Q: What does ωB97X-D3(BJ) give for gaseous Hf(NMe2)3(NEtMe)⁻ (doublet, anion of: tris(dimethylamido)(ethylmethylamido)hafnium) (remark: the ion is at best metastable)?
A: The max. Hirshfeld spin on one NMe2 ligand is 0.12 and the integrated Hirshfeld spin density on the ethylmethylamido ligand is 0.05.